Calculated properties

| Compound | Functional | Binding energy per unit area [meV Å⁻²] | Vertical distance between the layers [Å] | Interlayer dipole step [eV] |
|---|---|---|---|---|
| 1L-LaOCl/1L-WTe2 | r2SCAN+rVV10 | 13.0 | 3.58 | -0.0753 |